First-principles data

Ge4SeS3 (space group P-1), Mo on Ge's site, an ordered alloy, on the 2i site with 3 S neighbours at a mean 2.44 Å by r2SCAN+rVV10 with HSE06 band edges → ZPL (e⁻ capture at q = +1) 0.90 eV, relaxation energy for electron capture in charge state +1 0.26 eV, ⟨ħω⟩ (e⁻ capture, initial q = +1) 24 meV, lower bound to the Huang-Rhys S factor for electron capture at a centre in charge state +1 10.6, classical NMP barrier (e⁻ capture, initial charge state +1) 0.41 eV, spectral width of the emission at T = 300 K (e⁻ capture, initial q = +1) 0.28 eV
cristobalite-like GeSe2 (space group I-42d, No. 122), substitutional Co on the Ge site (Co_Ge) by HSE06 (remark: this method missed its lab check on levels) → ZPL (e⁻ capture at q = -1) 1.36 eV, relaxation energy for electron capture in charge state -1 0.25 eV, ⟨ħω⟩ (e⁻ capture, initial q = -1) 27 meV, lower bound to the Huang-Rhys S factor for electron capture at a centre in charge state -1 9.3, classical NMP barrier (e⁻ capture, initial charge state -1) 1.22 eV, peak photon energy emitted if electron capture by the -1 charge state is radiative 1.11 eV
BN (space group F-43m), Sc on B's site by DD-RSH-CAM → ZPL (e⁻ capture at q = +1) 6.33 eV, relaxation energy for electron capture in charge state +1 0.73 eV, ⟨ħω⟩ (e⁻ capture, initial q = +1) 123 meV, lower bound to the Huang-Rhys S factor for electron capture at a centre in charge state +1 5.9, classical NMP barrier (e⁻ capture, initial charge state +1) 10.74 eV, peak photon energy emitted if electron capture by the +1 charge state is radiative 5.60 eV
ordered Ga0.125Al0.875N (space group Cm, No. 8), substitutional Li on the Ga site (Li_Ga), an ordered alloy by DD-RSH-CAM → ZPL (e⁻ capture at q = -1) 3.52 eV, relaxation energy for electron capture in charge state -1 0.90 eV, ⟨ħω⟩ (e⁻ capture, initial q = -1) 75 meV, lower bound to the Huang-Rhys S factor for electron capture at a centre in charge state -1 11.9, classical NMP barrier (e⁻ capture, initial charge state -1) 1.93 eV, peak photon energy emitted if electron capture by the -1 charge state is radiative 2.63 eV